Calculated properties

bare Ru(0001), reaction [C3H5O]* + Ru(tmm)(CO)3 → [C3H5O]Ru(tmm)(CO)2* + CO (Ru(tmm)(CO)3 = tricarbonyl(trimethylenemethane)ruthenium) at a full inhibitor layer of acetone (bound by acetone → C3H5O* + ½ H2; 4.4 per nm²), less one molecule per cell,, 1.57 nm² cell | r²SCAN+rVV10 (remark: not checked against measurements; a lower path may exist; the top may be a constrained point on the way into the layer) | transition-state energy (relative to the separated reactants) -0.22 eV
a-HfO<sub>2</sub> with a surface OH coverage of 6.7 per nm², reaction O-H* + ZnEt2 → O-ZnEt* + C2H6 (ZnEt2 = diethylzinc) at a full inhibitor layer of butanethiol (bound by BuSH + OH* → C4H9S* + H2O; 3.3 per nm²), surface cell area 1.19 nm² | optB88-vdW//r²SCAN+rVV10 (remark: not checked against measurements; one patch of a glass that a learned potential made) | transition-state energy (relative to the separated reactants) -0.22 eV | activation barrier (from the adsorbed state) 0.47 eV | shift of the transition-state energy by the inhibitor (inhibited less uninhibited surface, each at its best site) 0.08 eV | reaction energy (from the separated reactants to the adsorbed products) -1.70 eV | reaction energy (from the separated reactants to the separated products) -1.45 eV
Pt (111), bare, reaction Hf(NMe2)4 → C8H23HfN4* + H* (by C-H scission; Hf(NMe2)4 = tetrakis(dimethylamido)hafnium) at a full inhibitor layer of acetic acid (bound by AcOH → C2H3O2* + ½ H2; 7.2 per nm²), less one molecule per cell,, surface cell area 1.67 nm² | optB88-vdW//r²SCAN+rVV10 (remark: not checked against measurements; from a constrained structure, not a true saddle) | transition-state energy (relative to the separated reactants) 0.07 eV | activation barrier (from the adsorbed state) 1.61 eV | shift of the transition-state energy by the inhibitor (inhibited less uninhibited surface, each at its best site) 2.98 eV
W (110), bare, reaction [C3H2N2]H* + Hf(NMe2)4 → [C3H2N2]Hf(NMe2)3* + HNMe2 (Hf(NMe2)4 = tetrakis(dimethylamido)hafnium) at a full inhibitor layer of imidazole (bound by imidazole → C3H3N2* + ½ H2; 6.1 per nm²), less one molecule per cell,, surface cell area 1.48 nm² | r²SCAN+rVV10 (remark: not checked against measurements) | transition-state energy (relative to the separated reactants) 0.10 eV | activation barrier (from the adsorbed state) 1.30 eV | reaction energy (from the separated reactants to the adsorbed products) -0.33 eV | reaction energy (from the separated reactants to the separated products) -0.43 eV
wurtzite CoO(0001) with 5.7 bridging OH per nm² (a model of native cobalt oxide), reaction Mo(cht)(CO)3 → C10H7MoO3* + H* (by C-H scission, and then H2O leaves to the gas, taking the surface's OH with it; Mo(cht)(CO)3 = tricarbonyl(cycloheptatriene)molybdenum), surface cell area 1.40 nm² | r²SCAN+rVV10 (remark: this method missed its lab check on barriers; a lower path may exist) | transition-state energy (relative to the separated reactants) 0.21 eV
a-SiO<sub>2</sub> with a surface OH coverage of 4.1 per nm², reaction O-H* + HfCl4 → O-HfCl3* + HCl at a full inhibitor layer of phenol (bound by phenol + OH* → C6H5O* + H2O; 4.1 per nm²), less one molecule per cell,, surface cell area 1.45 nm² | r²SCAN+rVV10 (remark: not checked against measurements; one patch of a glass that a learned potential made; the slab has a lower form) | transition-state energy (relative to the separated reactants) 0.66 eV | activation barrier (from the adsorbed state) 1.29 eV | shift of the transition-state energy by the inhibitor (inhibited less uninhibited surface, each at its best site) 1.39 eV | reaction energy (from the separated reactants to the adsorbed products) 0.11 eV | reaction energy (from the separated reactants to the separated products) 0.16 eV
Cu (111), bare, reaction [C6H5N]H* + Ta(NMe2)5 → [C6H5N]Ta(NMe2)4* + HNMe2 (Ta(NMe2)5 = pentakis(dimethylamido)tantalum) at a full inhibitor layer of aniline (bound by aniline → C6H6N* + ½ H2; 5.4 per nm²), surface cell area 1.48 nm² | r²SCAN+rVV10 (remark: not checked against measurements; a lower path may exist; an inhibitor lifts off the surface, over an unknown barrier; from a constrained structure, not a true saddle; includes a rearrangement of the surface; its electronic state is in doubt) | transition-state energy (relative to the separated reactants) 7.42 eV | activation barrier (from the adsorbed state) 8.05 eV
Co (0001), bare, reaction [C2H3O2]* + CoCp2 → C5H5* + [C2H3O2]Co(C5H5)* (CoCp2 = bis(cyclopentadienyl)cobalt) at a full inhibitor layer of acetic acid (bound by AcOH → C2H3O2* + ½ H2; 6.8 per nm²), less one molecule per cell,, surface cell area 1.47 nm² | optB88-vdW//r²SCAN+rVV10 (remark: not checked against measurements; an unconfirmed saddle) | transition-state energy (relative to the separated reactants) 0.91 eV
pristine TiN(100), reaction TiI4 → TiI3* + I* at a full inhibitor layer of aniline (bound by aniline → C6H6N* + ½ H2; 4.5 per nm²), less one molecule per cell,, surface cell area 1.78 nm² | rev-vdW-DF2//r²SCAN+rVV10 (remark: not checked against measurements; the top may be a constrained point on the way into the layer) | transition-state energy (relative to the separated reactants) 0.10 eV | shift of the transition-state energy by the inhibitor (inhibited less uninhibited surface, each at its best site) 3.20 eV
amorphous Si2N2O with 1.7 NH2, 3.4 OH and 3.4 NH per nm², reaction N-H* + Hf(NMe2)4 → N-Hf(NMe2)3* + HNMe2 (Hf(NMe2)4 = tetrakis(dimethylamido)hafnium) at a full inhibitor layer of (dimethylamino)trimethylsilane (bound by SiMe3(NMe2) + H* → SiC3H9* + C2H7N; 2.5 per nm²), 1.18 nm² cell | ωB97M-V//r²SCAN+rVV10 (remark: not checked against measurements; its edge-sharing tetrahedra may be unusually reactive; one patch of a glass that a learned potential made; the slab has a lower form) | transition-state energy (relative to the separated reactants) 1.14 eV | activation barrier (from the adsorbed state) 1.98 eV | shift of the transition-state energy by the inhibitor (inhibited less uninhibited surface, each at its best site) 2.21 eV | reaction energy (from the separated reactants to the adsorbed products) 0.53 eV | reaction energy (from the separated reactants to the separated products) 0.71 eV
amorphous WO3 with 4.1 OH per nm² (a model of tungsten's native oxide), reaction O-H* + MoO2Cl2 → O-MoO2Cl* + HCl at a full inhibitor layer of 3-hexyne (bound by hexyne + H* → C6H11*; 2.7 per nm²), 1.46 nm² cell | HSE06-D3(BJ)//r²SCAN+rVV10 (remark: not checked against measurements; from a constrained structure, not a true saddle; one patch of a glass that a learned potential made) | transition-state energy (relative to the separated reactants) 1.24 eV | activation barrier (from the adsorbed state) 1.89 eV | shift of the transition-state energy by the inhibitor (inhibited less uninhibited surface, each at its best site) 1.56 eV
hydroxylated monoclinic ZrO2(-111), with 4.5 bridging OH per nm², reaction Ru(acac)2(CO)2 → Ru(acac)(CO)2* + acac* (Ru(acac)2(CO)2 = bis(acetylacetonato)dicarbonylruthenium), 1.33 nm² cell | HSE06-D3(BJ)//r²SCAN+rVV10 (remark: r2SCAN+rVV10 missed its lab check on barriers; a higher saddle may lie on the way) | transition-state energy (relative to the separated reactants) -1.06 eV